C10H8N2O2 in Pc was studied in r2SCAN+rVV10, where its mean Bader basin volume (C) equals 9.6 Å³, its mean Bader basin volume (H) equals 5.1 Å³, its mean Bader basin volume (O) equals 17.1 Å³ and its mean Bader basin volume (N) equals 13.0 Å³.